DFT results

r²SCAN run on an extra Rh atom in amorphous In2O3, charge +3, mean over cells (remark: a learned potential made the glass; charge or spin leaves the guest in some cells) finished: Rh Bader charge, initial configuration of migration = 1.46 e, net magnetic moment (spin) before the hop = 1 μ_B, d_min(Rh–X), X = any atom, migration initial state = 1.94 Å, elastic strain energy of the glass network at the start of migration = 6.13 eV
r²SCAN run on HfC in Fm-3m, Na_Hf (remark: not checked against measurements) finished: solution energy of Na relative to bulk Na and bulk Hf = 7.35 eV
DD-PBE0 on HSE06 geometries run on monoclinic ZrO2 in P21/c, Os on Zr's site, charge -3, spin 1/2, about C1 symmetry, nucleus: Zr with 7 O at 2.05 to 2.36 Å, 3.65 Å from the atom with the most spin (remark: not checked against measurements; this charge is never the stable one) finished: ⁹¹Zr quadrupole coupling constant CQ = 29.6 MHz
r²SCAN run on B1 MgO, Hg_Mg, total magnetic moment 1 μB for q = -1 and 0 μB for q = -2 (remark: this method missed its lab check) finished: (−/2−) CTL above the VBM = 5.06 eV, (−/2−) CTL below the CBM = 0.63 eV
HSE06 (relaxed in HSE06) run on H_i in a-In-Hf-O (In:Hf = 5:1), simulation cell of 155 atoms, sample ID 4 (remark: a learned potential made the glass; not checked against measurements; the RPA puts such levels lower in energy) finished: charge transition level ε(+1/-1) below the CBM using the lowest-energy site of each charge state (-1 state restricted to the hydride) = -0.94 eV, defect level +1/-1 below EC (positive = below the CBM), with each charge state at its minimum-energy site = -0.18 eV
LAK with a full core hole on r2SCAN geometries run on amorphous gallium zinc oxide with an atomic Ga:Zn ratio of 1:5, O atom (neighbours Zn at 1.94 Å (which has 4 O), Zn at 1.97 Å (5 O), Zn at 1.99 Å (4 O), Zn at 2.06 Å (4 O)), defect-free, melt-quenched sample 6, broadened by 1 eV, energy scale aligned to the experimental peak of ZnO (remark: such values missed their lab check; a learned potential made the glass) finished: leading-edge position of the O K-edge XAS at σ_abs = 0.25 Mb = 532.27 eV, E_centroid (O K-edge XAS, 528–548 eV) = 538.36 eV, location of the 1st of 4 maxima in the O K-edge absorption cross-section = 534.9 eV, photon energy of O K-edge absorption peak 2 of 4 = 538.2 eV, energy of the 3rd of 4 peaks in the O K-edge XAS spectrum = 540.6 eV, O K-edge XANES peak energy (peak 4 of 4) = 546.2 eV
r2SCAN+rVV10 run on AlInS3 monolayer, α-In2Se3 structure, sulfur-aluminum-sulfur-indium-sulfur from the bottom, the polar form is the one with its fourfold metal below, uniform polarization reversal at fixed lattice, at the transition state (remark: not checked against measurements) finished: smallest Al-S separation for Al atoms having 6 neighbors = 2.34 Å, longest Al-S distance for 6-coordinate Al = 2.82 Å, smallest In-S separation for In atoms having 4 neighbors = 2.41 Å, longest In-S distance for 4-coordinate In = 2.50 Å
spin-polarized r2SCAN+rVV10 on geometries relaxed without spin run on a shorted capacitor of wurtzite AlN (0001) between O-ended IrO2(101) electrodes, 8 cation planes thick, rutile IrO2 strained to fit the film, single domain, polarized from bottom to top, with one N vacancy in the outermost layer at the top interface, one per 50 Å², neutral cell (remark: not checked against measurements; an electrode reconstructed) finished: energy of vacancy formation (uncorrected, N2 reservoir at 0 K) = 3.77 eV
HSE06 ΔSCF on r2SCAN+rVV10 geometries run on Si0.5Ge0.5(100) with OH and H coadsorbed at the Si and Ge sites, respectively, of every dimer, on alternate sides of the row, Cl atom (in Cl3Si; bonded to Si; one of 3 alike) of reacted SiHCl3 (split into Cl3HOSi (with OH from the slab, with no bond to the surface) and H (on Si)), adsorbed at a surface density of 0.82 × 10¹⁴ per cm² (remark: not checked against measurements; one random arrangement of the alloy; other products may be lower) finished: Cl 2p3/2 binding energy minus that of Cl bonded to Si in gaseous SiHCl3 = -1.64 eV
PBEsol on r2SCAN geometries run on Pd2Si in P-62m, Cu on Pd's site, the lowest of the inequivalent sites (remark: not checked against measurements) finished: solution energy of Cu relative to bulk Cu and bulk Pd = 0.89 eV
HSE06 ΔSCF run on HfO2 on Si(001) with a nitrided SiO2 interfacial layer, Hf atom (bonded to 7 O at 2.01 to 2.71 Å and 1 N at 2.25 Å; at the SiO2/HfO2 interface nearest the channel's upper face) in a stack (remark: atoms' shifts narrowly missed their lab check; one small model of the interface; a final state kept from drawing electrons into an empty level; the frozen core made Hf's shifts 21% too large in test molecules) finished: hafnium 4f binding energy minus its average over the interior of the amorphous HfO2 layer = 0.53 eV
r2SCAN+rVV10 run on H-covered Ge(001)-2×1, neutral In atom on Ge's site, 1.28 nm² cell finished: d_avg of the In–host bonds with In in atomic layer 6 = 2.56 Å, average In–host bond length, ninth atomic layer = 2.56 Å, average In–host bond length in the top atomic layer with the site's H removed = 2.59 Å
r²SCAN run on gallium dangling bond back-bonded to three N atoms with an H atom added, near the interface of Si3N4 on the polar faces of GaN, Si3N4/GaN interface 1, gallium-polar (0001) orientation of the GaN, 0.6 Å into the GaN (remark: one site in one model; a lower structure may be missing; not checked against measurements) finished: H binding energy, interstitial reference 4.9 Å into the GaN (positive = bound), EF at the GaN midgap = 0.71 eV, energy gained by moving H from an interstitial site 4.9 Å into GaN to the bound site, EF at the conduction-band edge of GaN = 2.59 eV
r²SCAN run on amorphous In-Ga-Zn oxide (In:Ga:Zn = 1:1:4), Zn atom (neighbours O at 1.95, 1.96 and 2.00 Å; H at 1.58 Å; nearest metal Zn at 2.81 Å; 1.58 Å from the defect) at an O vacancy with one H 4.2 Å away (charge -1; as H on metal; the missing O was bonded to 4 Zn; the metals nearest to the vacant site are Zn at 1.5 Å, Zn at 1.7 Å, In at 2.1 Å, Zn at 2.7 Å and Zn at 3.3 Å) (remark: such values missed their lab check; a learned potential made the glass; it may ionize in a larger cell; metals trap two of the electrons, and in HSE06 such forms are almost never as stable as charge +1; the sign means little, as η is near 1) finished: nuclear quadrupole coupling constant C_Q of ⁶⁷Zn = 14.2 MHz, electric field gradient asymmetry parameter = 0.98
HSE06 on r2SCAN geometries run on amorphous indium gallium oxide with an atomic In:Ga ratio of 1:5, O atom (bonded to 1 In and 2 Ga; 3.00 Å from the defect) at an O vacancy (charge +2; the missing O was bonded to 1 In and 2 Ga; nearest metals Ga at 2.2 Å, In at 2.3 Å, Ga at 2.7 Å, Ga at 2.9 Å and Ga at 3.3 Å) (remark: such values missed their lab check; a learned potential made the glass) finished: ¹⁷O quadrupole coupling constant (C_Q) = 6.12 MHz
GGA-PBEsol run on hydroxylated α-Al2O3(0001) surface with 15.3 bridging OH groups per nm², band of the O-H stretch of hydrogen-bonded OH bonded to two Al and Hf (one mode per cell) at the reacting site after the step O-H* + O-Hf(OH)3* → (O)2Hf(OH)2* + H2O (earlier: HfCl4 binds at O-H and loses Cl as HCl, then H2O replaces the grafted group's Cl with OH, releasing HCl (three times)), cell covering 1.4 square nanometres (remark: not checked against measurements; the product may have lower forms; rough, from few k-points) finished: total in-plane IR intensity per cell (both components added) = 980 km/mol
HSE06 on r2SCAN geometries run on amorphous gallium zinc oxide with an atomic Ga:Zn ratio of 5:1, Zn atom (bonded to 6 O at 2.05 to 2.42 Å), sample 6, generated by quenching, no defect introduced (remark: such values missed their lab check; a learned potential made the glass) finished: nuclear quadrupole coupling constant C_Q of ⁶⁷Zn = 10.9 MHz
HSE06 on r2SCAN+rVV10 geometries run on Hf0.5Zr0.5O2 + 6.25 at.% Al + 6.25 at.% Ta (cation basis), orthorhombic Pbca, antipolar, +2% biaxial strain relative to the polar phase's (001) plane, lowest-energy orientation for this phase, one Hf14Zr14Al2Ta2O64 SQS cell (remark: not checked against measurements) finished: energy relative to the monoclinic film = 114.9 meV per formula unit
LAK on r2SCAN geometries run on amorphous indium zinc oxide with an atomic In:Zn ratio of 5:1, Zn atom (bonded to 4 O; 2.75 Å from the defect) at an O vacancy holding one H (charge -1; as H on metal; the missing O was bonded to 3 In; nearest metals In at 1.7 Å, In at 2.0 Å, In at 2.3 Å, In at 2.9 Å and Zn at 3.4 Å) (remark: such values missed their lab check; a learned potential made the glass; the structure isn't a minimum in HSE06; it may ionize in a larger cell; metals trap two of the electrons, and in HSE06 such forms are almost never as stable as charge +1) finished: nuclear quadrupole coupling constant C_Q of ⁶⁷Zn = -18.4 MHz
RPBE//r2SCAN+rVV10 run on a-HfO2 surface with an areal OH density of 6.7 × 10¹⁴ cm⁻², reaction O-H* + AlMe2Cl → O-AlMeCl* + CH4 (first ligand exchange), calculated in a cell of 1.19 square nanometers (remark: r2SCAN+rVV10 missed its lab check on barriers; one patch of a glass that a learned potential made; other bonds change too) finished: energy barrier relative to the adsorbed reactants = 0.79 eV, ΔE‡ relative to separated reactants = -0.44 eV, E(TS) − E(adsorbed products) = 1.93 eV
rev-vdW-DF2 with HSE06 band edges run on ZrHfO4 in P2_1, Zn_Zr, ordered alloy, chemical potentials referenced to the elemental phases (remark: not checked against measurements) finished: defect formation energy at mid-gap = 6.80 eV, defect charge state q (EF at midgap) = -2 e
r2SCAN+rVV10 run on (2×1)-reconstructed Si(100) surface with each dimer atom capped by a single F, etch step (*Si)2SiF2 + Cl2(g) → (*Si)SiClF2 + *SiCl (Cl2 breaking the Si-Si back bond; once the site has reacted with 1 F2), computational cell spanning 1.18 nm² in the surface plane (remark: the molecule's second half may instead land elsewhere or escape) finished: new Si-Cl bond length in the product, shorter of two = 2.05 Å, Si-Cl bond length formed in the reaction, product geometry, longer of two = 2.13 Å
PBEsol ΔSCF on r2SCAN+rVV10 geometries run on bare, distorted (100) surface of cubic TaN, F atom (bonded to Si, and to Ta of the surface; one of 3 alike) of intact adsorbed SiF4, adsorbed at a surface density of 0.65 × 10¹⁴ per cm² (remark: its lab check passed, but had no case like this; the thin slab distorts; the surface is metastable, as it has a lower form; partly dissociated, with a bond stretched by over 18%; the slab is probably too thin, so it may be 0.4 eV off) finished: F 1s core-level binding energy relative to EF (calibrated against one experimental peak) = 685.79 eV
r2SCAN on r2SCAN+rVV10 geometries run on am-InGaZnO4 with a surface OH concentration of 6.9 per nm², surface O atom (bonded to 2 Zn, and to Zr of the adsorbate; 0.3 Å below the adsorbate-free surface's top heavy atom) beside the adsorbed product of the step O-H* + O-ZrCl3* → (O)2ZrCl2* + HCl (earlier: ZrCl4 binds at O-H and loses Cl as HCl), adsorbed at a surface density of 0.86 × 10¹⁴ per cm² (remark: one small patch, and a learned potential made the glass; the surface is metastable, as it has a lower form; the product may have lower forms) finished: ground-state partial charge on O from Bader analysis = -1.25 e, final-state Bader charge of O, including the core-hole charge = -0.77 e